DFT results

orthorhombic Y2MnSe2S2 [Imma]; r2SCAN; maximum site-projected spin moment: 4.378 μ_B
monoclinic ScVO4 [P2/c], (010) facet, 10.4 Å film; PBEsol; E_vac − E_CBM: 5.39 eV
RuNiSi, (001) film, about 10 Å thick (on the ordered crystal's own axes), with Pd for the outermost Ni; HISS; computed band gap E_g: 0.00 eV
orthorhombic ordered Si0.5Sn0.5 [Fmmm], Sn_Si⁰, 48-atom cell; r2SCAN; mean outward relaxation of the nearest neighbours around the defect: 0.176 Å; largest displacement of a host atom: 0.201 Å
Ca2RuIrSn4 [Amm2], Hf substituting for Ca (next to 3 Ir and 10 Sn), 1 in 8; r2SCAN; substitution energy: 1.16 eV
trigonal Rb2RhF6 [P-3m1], (11-20) facet, 11.8 Å film; r2SCAN+D3(BJ); E_vac − E_CBM: 6.09 eV
hexagonal BaAlBO3F2 [P63/m], V_F⁰, 48-atom cell; HSE06; mean outward relaxation of the nearest neighbours around the defect: 0.008 Å; largest displacement of a host atom: 0.029 Å
cubic ScHfIrPd [F-43m], (110) facet, 9.2 Å film; PET-OMat-S (machine-learned potential); surface energy σ: 1.29 J/m^2
tetragonal HfPd2Cu [I4/mmm], (100) facet, 5.9 Å film; HSE06; DOS near E_F (about ±0.2 eV): 0.732 states/eV per atom
rhombohedral Rb3KIn4Sb4H4 [R3m]; r2SCAN (remark: doubtful); hole effective mass m_h* harmonically averaged over directions: 0.158 m0
monoclinic VP2O7 [P21]; r2SCAN+rVV10; maximum site-projected spin moment: 0.871 μ_B
cubic CsVCl6 [F-43m]; GW (G₀W₀@r2SCAN); computed minimum direct energy gap: 3.598 eV